According to r²SCAN, a Zn atom (neighbours O at 1.90, 1.92 and 2.01 Å; nearest metal Ga at 2.83 Å; 2.14 Å from the defect) at an O vacancy (charge +1; the missing O was bonded to 1 Ga and 3 Zn; nearest metals Ga at 1.8 Å, Zn at 1.9 Å, Zn at 2.1 Å, Zn at 2.6 Å and Zn at 3.3 Å) in amorphous mixed oxide of indium, gallium and zinc in the atomic proportions 1:3:6 (remark: not checked against measurements; a learned potential made the glass; the isotropic part lacks core polarization; this form is never the stable one in HSE06) has an isotropic ⁶⁷Zn hyperfine coupling of 26.9 MHz, a principal ⁶⁷Zn hyperfine value (smallest in size) of 20.1 MHz, a principal ⁶⁷Zn hyperfine value (middle in size) of 23.8 MHz and a principal ⁶⁷Zn hyperfine value (largest in size) of 36.8 MHz.
According to HSE06 on r2SCAN geometries, a Zn atom (neighbours O at 1.91, 1.93, 2.00 and 2.02 Å; nearest metal Ga at 2.75 Å; 4.55 Å from the defect) at an O vacancy (charge +1; the missing O was bonded to 2 In and 1 Ga; nearest metals Ga at 1.8 Å, In at 2.1 Å, Zn at 3.3 Å, In at 3.5 Å and In at 3.7 Å) in low-density a-InGaZnO4 (ρ = 4.75 g/cm³) (remark: not checked against measurements; a learned potential made the glass; the isotropic part lacks core polarization; this form is never the stable one in HSE06) has an isotropic ⁶⁷Zn hyperfine coupling of 16.0 MHz, a principal ⁶⁷Zn hyperfine value (smallest in size) of 14.6 MHz, a principal ⁶⁷Zn hyperfine value (middle in size) of 15.5 MHz and a principal ⁶⁷Zn hyperfine value (largest in size) of 18.0 MHz.